DFT results

compound & system & method & remark & result \\
\hline
a-SiO$_2$ with a surface OH coverage of 4.1 per nm² & reaction C2H6ClOSi* + H* → C2H7ClOSi at a full inhibitor layer of dichlorodimethylsilane (bound by SiMe2Cl2 + H* → SiC2H6Cl* + HCl; 2.8 per nm²), simulation cell cross-section 1.45 nm² & transition-state theory on rev-vdW-DF2//r²SCAN+rVV10 & r2SCAN+rVV10 missed its lab check on layers' densities and losses; one patch of a glass that a learned potential made; the loss may only thin the layer; the slab has a lower form & log₁₀ of the net reaction rate per surface site (s⁻¹) at 150 °C, side reactions ignored -7.7; log₁₀ of the net reaction rate per surface site (s⁻¹) at 250 °C, side reactions ignored -3.8; log₁₀ of the net reaction rate per surface site (s⁻¹) at 350 °C, side reactions ignored -1.2; log₁₀ of the net reaction rate per surface site (s⁻¹) at 450 °C, side reactions ignored 0.7 \\
bare Ru(0001) & reaction HfCp(NMe2)3 → C11H22HfN3* + H* (by C-H scission; HfCp(NMe2)3 = (cyclopentadienyl)tris(dimethylamido)hafnium) at a full inhibitor layer of hexanethiol (bound by HexSH → C6H13S* + ½ H2; 5.7 per nm²), 1.57 nm² cell, gas at 10 Pa & transition-state theory on r²SCAN+rVV10 & not checked against measurements; from a constrained structure, not a true saddle; the final products' energy is unknown; the inhibitors move aside, over an unknown barrier; with estimated vibrations & log₁₀ of the net reaction rate per surface site (s⁻¹) at 150 °C, side reactions ignored -86.8; log₁₀ of the net reaction rate per surface site (s⁻¹) at 250 °C, side reactions ignored -71.6; log₁₀ of the net reaction rate per surface site (s⁻¹) at 350 °C, side reactions ignored -61.2 \\
β-Si$_3$N$_4$(0001) (surface groups per nm²: 6.0 Si-H, 6.0 NH) & reaction Si-H* + HfCl4 → Si-Cl* + HfHCl3, in-plane cell area 1.50 nm², pressure of the gas 10 Pa & transition-state theory on ωB97M-V//r²SCAN+rVV10 & r2SCAN+rVV10 missed its lab check on sticking probabilities & log₁₀ of the net reaction rate per surface site (s⁻¹) at 150 °C, side reactions ignored -12.6; log₁₀ of the net reaction rate per surface site (s⁻¹) at 250 °C, side reactions ignored -10.4; log₁₀ of the net reaction rate per surface site (s⁻¹) at 350 °C, side reactions ignored -8.9; log₁₀ of the net reaction rate per surface site (s⁻¹) at 450 °C, side reactions ignored -7.8 \\
bare (110) face of tungsten & reaction HfCp(NMe2)3 → C11H22HfN3* + H* (by C-H scission; HfCp(NMe2)3 = (cyclopentadienyl)tris(dimethylamido)hafnium) at a full inhibitor layer of butylamine (bound by BuNH2 → C4H10N* + ½ H2; 6.1 per nm²), less one molecule per cell,, in-plane cell area 1.48 nm², pressure of the gas 10 Pa & transition-state theory on optB88-vdW//r²SCAN+rVV10 & not checked against measurements; from a constrained structure, not a true saddle; the final products' energy is unknown; the inhibitors move aside, over an unknown barrier; with estimated vibrations & log₁₀ of the net reaction rate per surface site (s⁻¹) at 150 °C, side reactions ignored -65.3; log₁₀ of the net reaction rate per surface site (s⁻¹) at 250 °C, side reactions ignored -54.2; log₁₀ of the net reaction rate per surface site (s⁻¹) at 350 °C, side reactions ignored -46.6 \\